ZnNiO(AsO4) in #62 by HSE06 hybrid DFT -> calculated band gap 1.88 eV
C24H32N6O2S4 in P-1 by HSE06 hybrid DFT -> calculated band gap 2.73 eV
ScCoIn2 in #63 by r2SCAN meta-GGA -> calculated band gap 0.00 eV
Ti2CSe in #194 by r2SCAN meta-GGA -> calculated band gap 0.00 eV
Rb2MgPu2Se6 in C2/m by HSE06 hybrid DFT -> calculated band gap 1.32 eV
Y3TaO7 in #2 by HSE06 hybrid DFT -> calculated band gap 5.23 eV
TaRu6Al5 in Cmmm by r2SCAN meta-GGA -> calculated band gap 0.00 eV
eta-W3Co3C by r2SCAN meta-GGA -> calculated band gap 0.00 eV
LiRaGaF6 in #149 by HSE06 hybrid DFT -> calculated band gap 8.20 eV
C18H16O5 in P-1 by HSE06 hybrid DFT -> calculated band gap 3.81 eV
double perovskite Ca2MnReO6 in P21/c by HSE06 hybrid DFT -> calculated band gap 1.15 eV
La2Th5O13 in R3m by r2SCAN meta-GGA -> calculated band gap 2.65 eV
CuSi in #71 by r2SCAN meta-GGA -> calculated band gap 0.00 eV
Ag2AlF5 in #71 by GW (G₀W₀@r2SCAN) -> calculated band gap 4.84 eV
Zn2InGa4 in #71 by r2SCAN meta-GGA -> calculated band gap 0.00 eV
La(CN2)Br in P21/m by HSE06 hybrid DFT -> calculated band gap 4.54 eV
ZrTaGe2Sb2 in #99 by r2SCAN meta-GGA -> calculated band gap 0.00 eV
K2PuBr4Cl2 in #12 by r2SCAN+rVV10 -> calculated band gap 1.02 eV
C6H20Br2N2O2 in #2 by HSE06 hybrid DFT -> calculated band gap 6.29 eV
NpSnBr5 in #11 by HSE06 hybrid DFT -> calculated band gap 2.85 eV
BaAs in P-62m by HSE06 hybrid DFT -> calculated band gap 0.96 eV
K2Bi8Se13 in #12 by HSE06 hybrid DFT -> calculated band gap 1.30 eV; vs lab value: K2Bi8Se13 (β, P21/m): band gap = 0.59 eV (298 K)
CaBiCuS3 in P21/m by r2SCAN meta-GGA -> calculated band gap 1.33 eV
K2CuCdF6 in P4/mmm by r2SCAN meta-GGA -> calculated band gap 0.63 eV